First-principles data

BaPt12 in I4/mmm, no. 139 by r2SCAN => calculated density 18.28 g/cc, cohesive energy (E_coh) 5.54 eV per atom, N(EF) 1.168 per eV per atom
IrCu2Zn5 in P4/mmm, no. 123, (113) surface by r2SCAN => electron work function 4.5 eV
K2Sc6Se3S6 in P-31m, no. 162 by r2SCAN => mean atomic volume 23 Å³ per atom
FeCo11 in P-3m1, no. 164 by r2SCAN => bulk elastic modulus 209 GPa